DFT results

the reaction RhCp(CO)2(g) + 5/2 N2H4(g) → Rh(s) + 5 HCN(g) + 2 CO(g) + 5 H2(g) by RPBE//rev-vdW-DF2 (remark: this method missed its lab check, putting depositions too far uphill) → electronic reaction energy 5.82 eV, reaction free energy with each gas at 1 bar (200 °C) -1.40 eV, reaction free energy with each gas at 1 bar (300 °C) -2.59 eV, reaction free energy with each gas at 1 bar (400 °C) -3.79 eV
reaction MoOCl4(g) + 4 Zn(C2H5)2(g) → Mo(s) + 4 Zn(C2H5)Cl(g) + 7/2 C2H4(g) + CO(g) + 3 H2(g) by rev-vdW-DF2 (remark: this method missed its lab check, putting depositions too far uphill) → electronic reaction energy 1.83 eV, reaction free energy with each gas at 1 bar (200 °C) -3.19 eV, reaction free energy with each gas at 1 bar (300 °C) -4.07 eV, reaction free energy with each gas at 1 bar (400 °C) -4.95 eV